compound	system	method	remark	ΔPE at 781.5 fs [eV]
(2×1)-reconstructed silicon (100) surface with one bromine atom bonded to each dimer atom	one impact of a neutral 15 eV Ar atom, normal incidence, aimed at a point 0.1 Å from the middle of the widest gap between the top atoms, trajectory passing 1.90 Å from a Si atom 1.2 Å below the top and 0.15 Å from a Si atom 2.5 Å below the top, slab at 0 K, depth measured down from the host's highest atom, negative above it	r2SCAN molecular dynamics	the total energy wasn't well conserved; one trajectory, not a mean	3.32